Calculated properties

gaseous Zr(OMe)4(PH3), name: tetramethoxo(phosphine)zirconium / binary-encounter-Bethe (BEB) theory on Hartree-Fock orbitals with an ωB97M-V threshold (remark: not checked against measurements) / total electron ionization (EI) cross-section maximum: 25.6 Å² / incident electron energy at maximum ionization cross section: 82 eV